First-principles data

the reaction Ta(HBr)(NH)* → Ta(NH)* + HBr* on N-terminated ε-TaN(10-11) | rev-vdW-DF2 | Ta-Br distance in the transition state (breaking bond) 3.28 Å | magnitude of the transition state's imaginary frequency (rigid slab) 46 cm-1 | net Bader charge on the adsorbate in the transition state -0.30 e | zero-point correction to the forward barrier 0.01 eV